r²SCAN predicts that CuCo4AlSe8 (F-43m) has a static relative permittivity of 17.

r²SCAN predicts that AlY3O6 (Cmc21) has a static relative permittivity of 13.